Calculated properties

subsurface B interstitial at the Al-terminated Al₃Ta(110) surface, 1.4 B/nm², most stable site at a depth of 2.15–5 Å
functional: rev-vdW-DF2
B vib. freq. (fixed host, min. of 3 modes): 540 cm⁻¹
frequency ν of the second stiffest of the three localized B modes with the host held fixed: 755 cm⁻¹
frozen-host frequency of the hardest of the three vibrational modes of the boron atom: 787 cm⁻¹

TS geometry for migration of atomic boron into Pt(111), 2.1 × 10¹⁴ B atoms/cm², between the preferred subsurface site in the top 2.15 Å and the preferred site 2.15–4.3 Å deep
functional: rev-vdW-DF2
lower transverse-mode frequency of boron in the rigid-lattice approximation: 774 cm⁻¹
upper transverse-mode frequency of boron in the rigid-lattice approximation: 777 cm⁻¹

activated complex for boron diffusion into the (110) face of NiAl terminated by aluminum and nickel, 1.4 × 10¹⁴ B atoms/cm², between the preferred subsurface site in the top 2.15 Å and the preferred site 2.15–4.3 Å deep
functional: rev-vdW-DF2
lower transverse-mode frequency of boron in the rigid-lattice approximation: 581 cm⁻¹
upper transverse-mode frequency of boron in the rigid-lattice approximation: 795 cm⁻¹

the transition state for diffusion of B into the Mo(110) surface, 1.8 B atoms/nm², between its most stable site up to 2.15 Å deep and that 2.15 to 4.3 Å deep
functional: rev-vdW-DF2
lower transverse-mode frequency of boron in the rigid-lattice approximation: 234 cm⁻¹
upper transverse-mode frequency of boron in the rigid-lattice approximation: 649 cm⁻¹

transition state for diffusion of B into the Si-terminated tetragonal MoSi2(112) surface, boron coverage 1.2 nm⁻², connecting the most favorable sites on the surface and at most 2.15 Å beneath it
functional: rev-vdW-DF2
lower transverse-mode frequency of boron in the rigid-lattice approximation: 497 cm⁻¹
upper transverse-mode frequency of boron in the rigid-lattice approximation: 581 cm⁻¹

subsurface interstitial B under the Si-terminated CoSi2(111) surface, 2.0 B atoms/nm², most stable site up to 2.58 Å deep
functional: rev-vdW-DF2
remark: metastable, as a structure with a displaced host atom lies over 1 eV lower
B vib. freq. (fixed host, min. of 3 modes): 380 cm⁻¹
frequency ν of the second stiffest of the three localized B modes with the host held fixed: 518 cm⁻¹
frozen-host frequency of the hardest of the three vibrational modes of the boron atom: 654 cm⁻¹

subsurface B interstitial at the Si-terminated TaSi₂(10-12) surface, 1.0 B/nm², most stable site at depth ≤ 2.15 Å
functional: rev-vdW-DF2
B vib. freq. (fixed host, min. of 3 modes): 378 cm⁻¹
frequency ν of the second stiffest of the three localized B modes with the host held fixed: 520 cm⁻¹
frozen-host frequency of the hardest of the three vibrational modes of the boron atom: 592 cm⁻¹

one additional B atom incorporated in an amorphous MoN matrix, in one cell, at the highest saddle of the easiest endless path, with nearby atoms N 2.09, Mo 2.10, Mo 2.16, Mo 2.19, Mo 2.19, Mo 2.22 Å away
functional: DFT (r2SCAN)
remark: a learned potential made the glass; no mode is imaginary here, as the unstable one also moves the host
ω_min of the three B vibrational modes in the frozen-host approximation: 358 cm⁻¹
median of the three boron vibration frequencies in the frozen-host approximation: 608 cm⁻¹
B vib. freq. (highest of 3, fixed host): 702 cm⁻¹

one additional B atom incorporated in an amorphous Ta₂N matrix, in one cell, at the most stable site, with nearby atoms Ta 2.18, Ta 2.21, Ta 2.29, Ta 2.33, Ta 2.40, Ta 2.62 Å away
functional: DFT (r2SCAN)
remark: a learned potential made the glass
ω_min of the three B vibrational modes in the frozen-host approximation: 312 cm⁻¹
median of the three boron vibration frequencies in the frozen-host approximation: 644 cm⁻¹
B vib. freq. (highest of 3, fixed host): 711 cm⁻¹